Calculated properties

InZn2Rh in I-4m2, No. 119 was studied in HSE06 hybrid DFT, where its density of states within about 0.2 eV of the Fermi level equals 0.238 states/eV per atom and its mean Fermi velocity equals 8.697 10⁵ m/s.
Within rVV10, Sn3Pt2S8Se2 in P3m1 (-1.5% uniaxial strain along [11-20], other dimensions held) is found to have an energy relative to the unstrained cell of 2.197 meV/atom and a uniaxial stress, positive in tension of -2.132 GPa.
Y4MgZn in P4/mmm was studied in HSE06 hybrid DFT, where its volume equals 28.3 Å³ per atom.
PdTi5 in P4/mmm, No. 123 was studied in DFT-LDA (remark: doubtful: it includes the strain energy of another functional's geometry), where its formation energy equals -0.17 eV per atom.
Co3Fe2Ge in P-3m1, No. 164 was studied in HSE06 hybrid DFT, where its bulk modulus equals 190 GPa.
HgZnLaMg2 in Cmcm, No. 63 was studied in HSE06 hybrid DFT, where its density of states within about 0.4 eV of the Fermi level equals 0.614 states/eV per atom and its highest zone-centre vibration of the computed cell equals 255.7 cm⁻¹.
Within OFR2, HfBaP2 in R-3m, No. 166 is found to have a volume of 23.9 Å³ per atom.
PtLaAg in P4/nmm, No. 129 was studied in BLYP (remark: doubtful: it includes the strain energy of another functional's geometry), where its formation energy equals -0.87 eV per atom.
Within HSEsol, Sr2AsI in R-3m is found to have a theoretical band gap of 2.12 eV.
SnAu4Sc in F-43m, No. 216 was studied in GAM, where its formation energy equals -0.15 eV per atom.
Within DFT-LDA, InNaCl4 in I-4, No. 82 (remark: without LO-TO splitting) is found to have a highest zone-center phonon frequency of 327 cm⁻¹.
Within r2SCAN meta-GGA, IrV2C in R-3m, No. 166 is found to have a formation energy of -0.63 eV per atom.